Relaxed structures from a DFT study of these cases:
- an O vacancy with added H near the interface of monoclinic HfO2(001) on amorphous SiO2
- an O vacancy near the interface of monoclinic HfO2(001) on amorphous SiO2

They can include metastable forms and reference structures, such as a clean host or a free molecule. Learned potentials proposed many of the starting structures, and made any amorphous part.

A periodic cell (HHf50O177Si39, charge +2, net moment 1 μB), relaxed in r2SCAN:
267
Lattice="11.4649 0 0 0.1224 11.5557 0 0 0 26.6217" pbc="T T T"
O 10.54 1.848 0.083
O 0.503 4.115 0.102
O 2.925 8.644 0.111
O 7.933 8.808 0.077
O 3.486 11.337 0.12
O 1.333 6.736 0.207
O 6.105 4.286 0.304
O 2.78 2.314 0.496
O 9.614 5.307 0.529
O 0.607 9.304 0.503
O 7.468 0.216 0.633
Hf 5.692 11.41 0.682
Hf 10.003 9.024 0.955
Hf 0.788 2.237 1.244
Hf 7.745 4.479 1.239
Hf 3.208 6.812 1.232
Hf 9.144 0.78 1.391
Hf 4.733 3.191 1.403
Hf 11.514 5.562 1.614
Hf 2.404 10.138 1.565
Hf 6.84 7.999 1.693
O 1.198 0.319 1.779
O 8.292 2.666 1.767
O 3.646 4.929 1.751
O 5.814 9.67 1.841
O 10.639 7.367 2.01
O 5.454 1.424 2.357
O 7.712 6.159 2.438
O 10.126 10.657 2.394
O 0.893 3.791 2.563
O 3.243 8.346 2.598
O 10.811 1.738 2.733
O 8.555 8.647 2.683
O 6.288 3.984 2.812
O 1.718 6.286 2.761
O 3.859 10.934 2.802
O 3.526 2.85 3.211
O 10.305 5.114 3.224
O 8.151 0.549 3.27
O 1.244 9.744 3.278
O 5.772 7.509 3.353
Hf 0.204 0.003 3.681
Hf 7.144 2.269 3.695
Hf 2.602 4.585 3.742
Hf 9.473 6.972 3.732
Hf 4.83 9.346 3.773
Hf 3.967 1.048 4.051
Hf 8.662 10.303 4.11
Hf 10.847 3.331 4.189
Hf 6.296 5.651 4.179
Hf 1.731 7.955 4.198
O 1.931 0.783 4.408
O 6.646 9.981 4.437
O 8.845 3.033 4.493
O 4.303 5.354 4.481
O 11.21 7.533 4.573
O 5.865 1.309 5.026
O 10.541 10.55 5.047
O 1.307 3.628 5.11
O 8.204 5.928 5.092
O 3.634 8.259 5.161
O 11.144 1.471 5.337
O 6.592 3.787 5.38
O 2.048 6.079 5.396
O 8.939 8.385 5.35
O 4.379 10.729 5.354
O 3.59 2.053 5.894
O 1.341 8.974 5.937
O 8.267 11.295 5.905
O 10.486 4.382 5.953
O 5.935 6.624 5.999
Hf 1.587 1.729 6.314
Hf 6.271 10.953 6.319
Hf 8.466 4.048 6.367
Hf 3.911 6.35 6.396
Hf 10.82 8.615 6.376
Hf 9.891 0.413 6.734
Hf 5.312 2.748 6.737
Hf 0.759 5.06 6.819
Hf 7.679 7.341 6.803
Hf 3.106 9.654 6.778
O 2.139 11.443 7.043
O 8.958 2.231 7.124
O 4.374 4.54 7.144
O 6.711 9.123 7.098
O 11.31 6.856 7.238
O 10.87 10.266 7.648
O 6.197 1.034 7.652
O 1.644 3.341 7.714
O 8.562 5.645 7.756
O 3.996 7.943 7.767
O 0.088 1.278 7.948
O 4.771 10.506 7.938
O 7.006 3.613 7.996
O 2.433 5.906 8.036
O 9.334 8.187 8.02
O 8.806 0.07 8.511
O 4.267 2.426 8.536
O 2 9.294 8.513
O 11.143 4.701 8.62
O 6.647 7.02 8.662
Hf 7.901 1.867 8.925
Hf 1.079 11.109 8.901
Hf 3.316 4.206 8.998
Hf 5.655 8.8 8.966
Hf 10.218 6.511 9.09
Hf 4.688 0.593 9.307
Hf 0.151 2.887 9.394
Hf 9.368 9.82 9.381
Hf 7.087 5.199 9.459
Hf 2.485 7.548 9.483
O 2.694 0.25 9.671
O 7.379 9.523 9.729
O 9.626 2.43 9.866
O 5.084 4.879 9.869
O 0.519 7.088 9.928
O 11.254 10.126 10.208
O 6.581 0.839 10.254
O 2.019 3.175 10.307
O 8.962 5.372 10.393
O 4.429 7.73 10.394
O 0.45 0.99 10.55
O 7.325 3.288 10.542
O 5.125 10.231 10.521
O 2.825 5.604 10.643
O 9.68 7.924 10.715
O 4.306 1.616 11.075
O 2.107 8.832 11.113
O 8.958 10.956 11.132
O 11.245 3.857 11.263
O 6.708 6.107 11.509
Hf 2.3 1.209 11.552
Hf 9.206 3.615 11.611
Hf 7.049 10.46 11.619
Hf 4.699 5.909 11.656
Hf 0.106 8.246 11.726
Hf 6.12 2.191 11.813
Hf 10.742 11.534 11.848
Hf 3.853 9.463 11.922
Hf 1.545 4.59 12.056
Hf 8.398 7.026 12.397
O 7.514 8.757 12.372
O 3.019 11.138 12.353
O 4.998 3.852 12.496
O 1.456 6.873 12.583
O 10.984 9.827 12.712
O 9.631 1.659 12.795
O 7.207 0.664 12.883
O 2.532 2.887 12.859
O 4.007 7.694 13.004
O 0.696 0.659 13.143
O 7.599 3.068 13.058
O 9.34 4.937 13.094
O 5.451 10.506 13.095
O 10.47 7.068 13.164
O 3.273 5.385 13.285
O 4.768 1.589 13.615
Si 3.989 3.098 13.563
Si 2.709 6.881 13.608
Si 8.245 1.702 13.661
O 0.458 4.774 13.664
Si 10.573 5.585 13.949
Si 5.027 0.04 14.262
O 1.596 9.831 14.264
O 8.057 6.929 14.36
Si 0.837 11.302 14.475
O 10.786 11.046 15.045
O 3.886 3.527 15.069
O 2.293 7.411 15.079
O 3.926 11.012 15.097
O 8.206 1.674 15.28
O 6.14 0.247 15.399
O 10.393 5.412 15.545
Si 1.589 8.804 15.538
O 8.937 9.139 15.511
O 1.532 0.43 15.714
Si 8.206 7.693 15.76
O 11.496 8.643 15.917
Si 10.331 9.788 15.981
Si 6.892 1.39 16.246
Si 2.897 11.123 16.324
O 6.001 2.745 16.432
O 6.741 7.893 16.388
Si 4.612 3.594 16.5
O 2.406 9.607 16.699
O 4.797 5.17 16.792
O 9.01 6.936 16.978
Si 10.235 5.89 17.081
O 3.534 2.985 17.526
O 10.215 10.325 17.484
O 3.42 0.328 17.581
O 0.13 6.611 17.584
O 4.555 7.729 17.648
O 7.21 0.792 17.712
Si 6.063 8.342 17.766
Si 4.186 6.167 17.92
O 6.293 9.928 17.874
O 2.604 5.997 18.077
O 9.997 4.713 18.215
Si 3.076 1.704 18.377
O 1.498 1.718 18.693
Si 7.031 11.092 18.721
Si 1.202 6.379 18.76
Si 10.059 10.581 19.056
O 6.654 7.707 19.158
O 4.928 5.703 19.285
O 10.74 0.368 19.44
O 8.464 10.678 19.375
O 1.367 7.715 19.641
O 3.97 1.75 19.708
Si 10.712 4.391 19.666
O 0.662 5.18 19.704
Si 0.373 1.476 19.836
O 10.757 9.374 19.896
O 5.96 11.408 19.891
O 10.998 2.84 19.976
Si 6.137 6.457 20.032
O 7.362 5.453 20.302
Si 0.738 8.924 20.476
O 1.82 10.142 20.452
Si 4.814 0.8 20.691
O 9.802 4.887 20.922
O 1.173 1.022 21.201
O 5.811 1.736 21.548
Si 8.328 5.021 21.518
O 5.502 6.861 21.494
O 3.676 0.007 21.568
Si 2.193 11.262 21.574
O 5.232 4.231 22.036
O 0.555 8.491 22.042
O 7.758 3.608 22.138
Si 6.262 3.019 22.375
Si 5.057 5.747 22.562
O 8.275 6.197 22.67
O 1.716 10.633 23.024
O 3.566 5.883 23.149
Si 0.765 9.346 23.388
O 6.101 2.52 23.927
O 5.974 5.915 23.906
Si 7.406 6.653 23.958
O 10.803 9.8 23.988
O 7.13 8.218 24.212
O 10.176 0.722 24.32
O 11.458 2.972 24.419
O 8.301 10.458 24.502
O 3.578 1.416 24.605
O 1.731 4.958 24.587
Si 3.288 5.193 24.576
O 1.387 8.409 24.575
O 10.653 5.43 24.754
Si 9.837 10.79 24.792
Si 4.846 2.423 24.906
O 4.122 3.874 24.931
Si 0.349 4.384 25.112
Si 11.171 1.601 25.193
O 8.129 6.084 25.303
Si 7.287 9.448 25.268
O 1.164 0.987 25.672
H 4.769 6.319 25.708
O 5.949 10.214 25.703
O 3.8 6.236 25.785
Si 9.671 6.209 25.767
Si 2.782 1.086 25.98
O 10.214 7.687 26.015
Si 1.424 8.258 26.166
O 5.265 1.866 26.391
O 9.991 10.774 26.42

A periodic cell (HHf50O177Si39, net moment 1 μB), relaxed in r2SCAN:
267
Lattice="11.4649 0 0 0.1224 11.5557 0 0 0 26.6217" pbc="T T T"
O 10.508 1.833 0.096
O 0.526 4.065 0.072
O 2.902 8.609 0.127
O 7.928 8.823 0.105
O 3.463 11.313 0.103
O 1.158 6.693 0.166
H 5.484 7.512 0.237
O 6.133 4.293 0.328
O 2.79 2.293 0.52
O 9.644 5.294 0.525
O 0.601 9.284 0.527
O 7.455 0.206 0.667
Hf 5.675 11.394 0.704
Hf 3.751 6.848 0.999
Hf 9.969 9.001 0.967
Hf 0.786 2.23 1.231
Hf 7.786 4.476 1.242
Hf 9.14 0.768 1.403
Hf 4.736 3.221 1.408
Hf 0.149 5.589 1.581
Hf 6.756 7.927 1.646
Hf 2.404 10.091 1.562
O 1.19 0.302 1.775
O 8.295 2.656 1.786
O 3.64 4.955 1.768
O 5.807 9.657 1.857
O 10.62 7.353 1.996
O 5.469 1.444 2.371
O 7.724 6.153 2.426
O 10.135 10.664 2.405
O 0.918 3.769 2.551
O 3.308 8.334 2.587
O 10.814 1.742 2.738
O 8.563 8.656 2.692
O 6.304 3.994 2.827
O 3.871 10.963 2.776
O 1.639 6.269 2.858
O 3.548 2.87 3.222
O 10.309 5.111 3.22
O 8.168 0.556 3.295
O 1.266 9.736 3.289
O 5.949 7.616 3.56
Hf 7.147 2.276 3.692
Hf 2.61 4.632 3.706
Hf 9.48 6.973 3.696
Hf 0.333 11.554 3.661
Hf 4.841 9.347 3.768
Hf 3.973 1.059 4.025
Hf 1.765 7.925 4.145
Hf 8.664 10.284 4.088
Hf 10.856 3.359 4.153
Hf 6.301 5.686 4.162
O 1.936 0.796 4.399
O 6.646 10.079 4.432
O 8.853 3.041 4.498
O 4.313 5.401 4.48
O 11.21 7.563 4.559
O 5.863 1.314 5.039
O 10.549 10.545 5.048
O 1.307 3.64 5.105
O 8.214 5.924 5.099
O 3.649 8.249 5.172
O 11.149 1.466 5.336
O 6.596 3.778 5.388
O 2.061 6.08 5.43
O 8.935 8.388 5.361
O 4.367 10.728 5.354
O 3.593 2.048 5.901
O 1.357 8.96 5.935
O 8.281 11.283 5.931
O 10.494 4.382 5.96
O 5.954 6.565 6.067
Hf 1.589 1.738 6.286
Hf 8.472 4.057 6.344
Hf 10.839 8.619 6.343
Hf 6.28 10.965 6.297
Hf 3.926 6.355 6.391
Hf 9.901 0.414 6.709
Hf 5.316 2.749 6.718
Hf 0.769 5.061 6.793
Hf 7.692 7.341 6.78
Hf 3.105 9.652 6.751
O 2.131 11.444 7.036
O 8.962 2.234 7.124
O 4.357 4.526 7.142
O 6.698 9.114 7.083
O 11.309 6.854 7.234
O 10.879 10.274 7.647
O 6.21 1.047 7.658
O 1.65 3.349 7.715
O 8.574 5.651 7.766
O 4.002 7.953 7.776
O 4.778 10.519 7.936
O 0.096 1.291 7.951
O 7.013 3.627 7.998
O 9.344 8.195 8.027
O 2.442 5.915 8.052
O 8.828 0.084 8.523
O 4.277 2.428 8.546
O 2.008 9.301 8.517
O 11.151 4.707 8.628
O 6.669 7.035 8.688
Hf 7.911 1.873 8.905
Hf 5.665 8.805 8.944
Hf 1.084 11.114 8.879
Hf 3.319 4.205 8.983
Hf 10.227 6.516 9.07
Hf 4.702 0.594 9.288
Hf 0.16 2.892 9.376
Hf 7.099 5.205 9.438
Hf 9.381 9.83 9.356
Hf 2.494 7.554 9.461
O 2.704 0.251 9.668
O 7.391 9.54 9.717
O 9.635 2.44 9.869
O 5.093 4.891 9.863
O 0.526 7.102 9.922
O 11.261 10.124 10.207
O 6.591 0.836 10.254
O 2.023 3.171 10.308
O 8.963 5.381 10.406
O 4.431 7.731 10.398
O 0.457 0.989 10.548
O 7.331 3.291 10.539
O 5.135 10.228 10.516
O 2.828 5.598 10.646
O 9.686 7.919 10.727
O 4.317 1.611 11.078
O 2.111 8.838 11.116
O 8.968 10.952 11.138
O 11.252 3.865 11.266
Hf 2.312 1.203 11.533
O 6.714 6.109 11.528
Hf 9.214 3.624 11.596
Hf 4.708 5.915 11.639
Hf 7.059 10.457 11.602
Hf 0.115 8.249 11.713
Hf 6.131 2.19 11.798
Hf 10.751 11.531 11.835
Hf 3.857 9.461 11.907
Hf 1.555 4.585 12.04
Hf 8.413 7.025 12.377
O 7.524 8.753 12.367
O 3.028 11.14 12.359
O 5.005 3.845 12.495
O 1.463 6.877 12.578
O 11 9.831 12.717
O 9.639 1.652 12.799
O 7.21 0.662 12.882
O 2.536 2.881 12.852
O 4.01 7.709 13.012
O 0.698 0.657 13.147
O 7.607 3.068 13.054
O 9.355 4.93 13.102
O 5.463 10.497 13.09
O 10.485 7.066 13.169
O 3.287 5.389 13.282
Si 3.994 3.087 13.55
O 4.775 1.581 13.617
Si 2.716 6.882 13.599
Si 8.25 1.7 13.65
O 0.48 4.777 13.667
Si 10.591 5.582 13.945
Si 5.034 0.032 14.249
O 1.601 9.823 14.268
O 8.081 6.934 14.361
Si 0.839 11.293 14.468
O 3.877 3.506 15.061
O 2.297 7.401 15.078
O 3.936 11.001 15.092
O 10.796 11.039 15.063
O 8.204 1.672 15.275
O 6.141 0.237 15.396
O 10.414 5.401 15.548
Si 1.596 8.794 15.537
O 8.943 9.141 15.543
O 1.54 0.42 15.71
Si 8.226 7.682 15.764
O 11.505 8.634 15.926
Si 10.344 9.782 15.998
Si 6.892 1.382 16.237
Si 2.905 11.114 16.315
O 5.997 2.736 16.428
O 6.764 7.861 16.409
Si 4.604 3.582 16.488
O 2.416 9.598 16.698
O 4.78 5.162 16.768
O 9.041 6.93 16.982
Si 10.262 5.879 17.082
O 3.534 2.974 17.524
O 10.246 10.316 17.505
O 3.43 0.318 17.574
O 0.16 6.595 17.584
O 7.213 0.785 17.706
O 4.57 7.717 17.651
Si 6.081 8.325 17.78
Si 4.206 6.153 17.921
O 6.317 9.913 17.866
O 2.626 5.991 18.113
O 10.019 4.709 18.224
Si 3.088 1.69 18.379
O 1.512 1.699 18.701
Si 7.039 11.085 18.718
Si 1.217 6.38 18.779
Si 10.075 10.578 19.075
O 6.654 7.707 19.182
O 4.982 5.667 19.253
O 8.476 10.681 19.372
O 10.748 0.371 19.455
O 1.368 7.725 19.644
O 3.99 1.738 19.701
Si 10.72 4.391 19.686
O 0.667 5.188 19.724
Si 0.391 1.471 19.854
O 10.766 9.378 19.925
O 5.96 11.39 19.881
O 11.024 2.84 19.979
Si 6.145 6.443 20.054
O 7.391 5.469 20.324
Si 0.751 8.925 20.508
O 1.831 10.145 20.463
Si 4.834 0.796 20.697
O 9.807 4.871 20.937
O 1.19 1.018 21.215
O 5.852 1.726 21.526
O 5.467 6.832 21.486
O 3.691 0.007 21.571
Si 8.339 5.033 21.558
Si 2.208 11.255 21.599
O 5.211 4.201 21.993
O 0.581 8.485 22.064
O 7.751 3.619 22.157
Si 6.252 3.018 22.384
Si 5.041 5.71 22.573
O 8.316 6.216 22.692
O 1.733 10.621 23.038
O 3.567 5.864 23.158
Si 0.777 9.333 23.429
O 6.081 2.493 23.917
O 6.029 5.819 23.851
Si 7.405 6.621 23.988
O 10.802 9.805 23.972
O 7.101 8.181 24.245
O 10.148 0.699 24.331
O 11.329 2.975 24.411
O 1.741 4.781 24.456
O 8.297 10.406 24.507
O 3.572 1.416 24.616
Si 3.274 5.209 24.622
O 1.38 8.409 24.613
O 10.694 5.465 24.754
Si 9.825 10.762 24.809
Si 4.836 2.433 24.925
O 4.147 3.881 24.95
Si 0.355 4.366 25.087
Si 11.124 1.605 25.202
O 8.142 6.04 25.316
Si 7.271 9.418 25.301
O 1.147 1.036 25.671
O 5.95 10.236 25.706
O 3.627 6.222 25.785
Si 9.69 6.208 25.775
Si 2.772 1.083 25.99
O 10.142 7.72 25.99
Si 1.401 8.186 26.214
O 5.267 1.866 26.403
O 9.986 10.764 26.43

A periodic cell (HHf50O177Si39, charge +3), relaxed in r2SCAN:
267
Lattice="11.4649 0 0 0.1224 11.5557 0 0 0 26.6217" pbc="T T T"
O 10.544 1.839 0.092
O 0.508 4.106 0.119
O 2.903 8.6 0.091
O 7.929 8.758 0.05
O 3.491 11.338 0.099
O 1.249 6.743 0.228
O 6.163 4.334 0.346
O 2.798 2.312 0.527
O 9.62 5.321 0.489
O 0.616 9.327 0.502
O 7.475 0.171 0.658
Hf 5.697 11.402 0.692
Hf 10.051 9.039 0.953
Hf 0.795 2.224 1.25
Hf 7.802 4.459 1.264
Hf 3.047 6.781 1.27
Hf 9.154 0.763 1.4
Hf 4.763 3.203 1.408
Hf 11.45 5.522 1.624
Hf 2.415 10.148 1.559
O 3.677 4.965 1.727
Hf 7 8.037 1.742
O 1.212 0.306 1.782
O 8.305 2.634 1.777
O 5.817 9.618 1.805
O 10.604 7.357 2.022
O 5.459 1.419 2.361
O 7.74 6.171 2.419
O 10.142 10.639 2.401
O 0.878 3.778 2.578
O 3.218 8.322 2.574
O 10.819 1.712 2.738
O 8.559 8.671 2.724
O 6.312 3.972 2.824
O 1.669 6.258 2.762
O 3.89 10.909 2.781
O 3.54 2.856 3.2
O 10.255 5.075 3.214
O 5.684 7.418 3.186
O 8.158 0.533 3.279
O 1.255 9.735 3.272
Hf 7.148 2.254 3.713
Hf 0.338 11.548 3.694
Hf 2.589 4.558 3.764
Hf 9.489 6.945 3.776
Hf 4.835 9.309 3.751
Hf 3.976 1.04 4.05
Hf 10.847 3.299 4.211
Hf 6.277 5.636 4.178
Hf 1.726 7.952 4.219
Hf 8.67 10.319 4.156
O 1.944 0.773 4.402
O 6.65 9.912 4.429
O 8.849 3.004 4.507
O 4.297 5.317 4.49
O 11.219 7.499 4.59
O 5.87 1.286 5.026
O 1.313 3.615 5.118
O 8.191 5.915 5.084
O 3.636 8.246 5.14
O 10.55 10.547 5.062
O 11.158 1.462 5.344
O 4.385 10.709 5.333
O 6.595 3.775 5.385
O 2.05 6.07 5.395
O 8.953 8.37 5.361
O 3.598 2.049 5.881
O 10.486 4.385 5.944
O 1.34 8.97 5.933
O 8.259 11.291 5.916
O 5.924 6.659 5.95
Hf 1.599 1.715 6.33
Hf 6.256 10.937 6.328
Hf 8.465 4.034 6.381
Hf 3.909 6.336 6.404
Hf 10.82 8.603 6.404
Hf 9.898 0.407 6.763
Hf 5.316 2.739 6.752
Hf 0.759 5.049 6.839
Hf 7.673 7.333 6.815
Hf 3.112 9.643 6.783
O 2.149 11.431 7.043
O 8.969 2.224 7.136
O 6.718 9.118 7.105
O 4.395 4.54 7.154
O 11.322 6.85 7.252
O 6.194 1.015 7.654
O 1.646 3.326 7.715
O 10.872 10.25 7.659
O 8.558 5.635 7.75
O 3.998 7.932 7.757
O 4.769 10.493 7.933
O 0.093 1.259 7.952
O 7.008 3.595 8.001
O 2.435 5.89 8.037
O 9.332 8.173 8.025
O 8.808 0.058 8.517
O 4.261 2.414 8.531
O 2.002 9.28 8.508
O 11.14 4.687 8.617
O 6.633 7.001 8.646
Hf 7.903 1.855 8.942
Hf 1.084 11.094 8.915
Hf 3.32 4.197 9.013
Hf 5.654 8.79 8.976
Hf 10.217 6.501 9.107
Hf 4.686 0.585 9.319
Hf 0.151 2.874 9.408
Hf 9.367 9.804 9.402
Hf 7.084 5.188 9.474
Hf 2.484 7.538 9.498
O 2.695 0.24 9.673
O 7.377 9.507 9.735
O 9.628 2.414 9.873
O 5.085 4.86 9.88
O 0.521 7.069 9.94
O 11.258 10.117 10.215
O 6.581 0.831 10.26
O 2.021 3.169 10.309
O 8.964 5.358 10.388
O 4.431 7.722 10.391
O 7.328 3.279 10.549
O 5.124 10.225 10.522
O 0.451 0.981 10.554
O 2.83 5.599 10.651
O 9.681 7.919 10.713
O 4.305 1.616 11.072
O 2.11 8.822 11.114
O 8.959 10.946 11.137
O 11.246 3.847 11.264
O 6.71 6.098 11.504
Hf 2.299 1.203 11.562
Hf 9.207 3.602 11.623
Hf 7.048 10.455 11.63
Hf 4.699 5.896 11.673
Hf 0.107 8.236 11.739
Hf 6.119 2.183 11.827
Hf 3.858 9.455 11.931
Hf 10.744 11.528 11.861
Hf 1.544 4.585 12.068
O 3.021 11.13 12.348
Hf 8.392 7.019 12.414
O 7.509 8.75 12.374
O 4.998 3.847 12.509
O 1.458 6.867 12.596
O 10.982 9.817 12.716
O 9.632 1.655 12.799
O 7.212 0.658 12.888
O 2.532 2.882 12.86
O 4.013 7.677 13
O 0.704 0.654 13.143
O 7.6 3.061 13.063
O 9.335 4.935 13.092
O 5.452 10.503 13.098
O 10.466 7.062 13.164
O 3.271 5.374 13.298
O 4.768 1.582 13.611
Si 3.986 3.09 13.575
Si 2.713 6.874 13.621
Si 8.247 1.696 13.672
O 0.449 4.765 13.665
Si 10.568 5.581 13.953
Si 5.031 0.036 14.271
O 1.605 9.832 14.265
O 8.046 6.922 14.364
Si 0.846 11.303 14.482
O 10.793 11.045 15.041
O 3.867 3.5 15.083
O 2.308 7.416 15.087
O 3.929 11.006 15.1
O 8.211 1.673 15.288
O 6.144 0.254 15.403
O 10.385 5.413 15.544
Si 1.597 8.809 15.544
O 8.947 9.129 15.497
O 1.542 0.437 15.715
Si 8.2 7.695 15.763
O 11.503 8.64 15.91
Si 10.336 9.783 15.974
Si 6.894 1.397 16.254
Si 2.904 11.13 16.332
O 6.006 2.756 16.426
O 6.736 7.919 16.38
Si 4.613 3.599 16.504
O 2.405 9.617 16.707
O 4.79 5.182 16.764
O 8.993 6.928 16.98
Si 10.222 5.887 17.081
O 10.215 10.318 17.476
O 3.436 0.341 17.58
O 3.554 3 17.554
O 0.11 6.618 17.587
O 4.543 7.742 17.623
O 7.206 0.805 17.722
Si 6.047 8.364 17.754
Si 4.174 6.18 17.89
O 6.274 9.949 17.869
O 2.593 6.005 18.045
O 9.996 4.696 18.2
Si 3.087 1.71 18.388
O 1.508 1.713 18.694
Si 1.196 6.373 18.747
Si 7.029 11.098 18.724
Si 10.059 10.574 19.047
O 6.632 7.73 19.149
O 4.914 5.714 19.258
O 10.747 0.357 19.434
O 8.465 10.673 19.365
Si 10.715 4.375 19.647
O 1.369 7.7 19.641
O 3.973 1.743 19.725
O 0.666 5.165 19.685
Si 0.377 1.467 19.83
O 10.757 9.366 19.887
O 5.973 11.411 19.909
O 11 2.829 19.972
Si 6.117 6.471 20.007
O 7.346 5.472 20.277
Si 0.736 8.915 20.463
O 1.823 10.128 20.452
Si 4.819 0.794 20.705
O 9.796 4.877 20.893
O 1.173 1.011 21.2
Si 8.326 5.045 21.481
O 5.475 6.861 21.473
O 5.805 1.728 21.581
Si 2.197 11.254 21.566
O 3.802 11.549 21.578
O 5.165 4.218 22.023
O 0.546 8.483 22.035
O 7.724 3.655 22.127
Si 6.239 3.041 22.367
Si 5.067 5.742 22.547
O 8.32 6.247 22.612
O 1.72 10.624 23.024
O 3.614 5.929 23.229
Si 0.763 9.343 23.37
O 6.047 5.863 23.841
O 6.1 2.58 23.937
Si 7.436 6.661 23.899
O 10.809 9.795 23.996
O 7.096 8.217 24.187
O 10.185 0.724 24.325
O 11.455 2.986 24.429
O 8.303 10.452 24.501
O 3.594 1.5 24.629
O 1.82 4.898 24.647
O 1.386 8.395 24.564
Si 3.367 5.226 24.651
O 10.745 5.473 24.754
Si 9.84 10.791 24.785
Si 4.881 2.474 24.949
O 4.203 3.947 25.116
Si 0.397 4.384 25.121
Si 11.174 1.611 25.196
O 8.19 6.129 25.24
Si 7.28 9.439 25.241
H 3.908 7.255 25.401
O 1.175 1.014 25.684
Si 9.716 6.238 25.727
O 5.947 10.195 25.708
O 3.803 6.38 25.812
Si 2.795 1.112 25.985
O 10.264 7.715 26.009
Si 1.374 8.255 26.153
O 5.311 1.877 26.416
O 9.985 10.768 26.417
